Calculated properties

crystal	space group	case	method	minimum optical phonon frequency ω_min at the Γ point (imaginary modes negative) [cm-1]
Sr2MgWO6	I4/m	+1% biaxial strain in the (001) plane	r²SCAN	-47.56